Computed values

* indium aluminum oxide InAlO<sub>3</sub> (Cm): PBE volume per atom 11.6 Å³/atom
* Li<sub>3</sub>Bi (lithium bismuthide) (P6<sub>3</sub>/mmc), -2.4% [0001] uniaxial strain: PBE0 theoretical direct gap E<sub>g</sub>,dir 2.239 eV
* SnSi2Ge3 (P3m1), at 2 GPa: PBE near-Fermi-level density of states (DOS, window half-width ≈ 0.2 eV) 0.049 states/eV per atom
* Zr<sub>2</sub>CN (Pnnm): PET-MAD-S 1.6 (machine-learned potential) energy relative to the Pm ordering -0.878 meV per atom
* tin silicide SnSi<sub>3</sub> (P-4m2): LDA volume per atom 22.7 Å³/atom
* magnesium cadmium zinc oxide Mg<sub>2</sub>CdZnO<sub>4</sub> (Pm): PBEsol volume per atom 12.9 Å³/atom
* Ge3Si3N8 (C2): MACE-MPA-0 (machine-learned potential) (remark: without LO-TO splitting) maximum zone-center phonon frequency (no LO-TO splitting) 890 cm^-1
* intermetallic CuIr (P-6m2): PBEsol volume per atom 13.0 Å³/atom